First-principles data

DFT-PBE predicts that CoGe2PdPt2Si2 (I4mm) (remark: doubtful: it includes the strain energy of another functional's geometry) has an enthalpy of mixing ΔH_mix from the P4mm end members PdPtGeSi and CoPtGeSi of -13.88 meV per atom.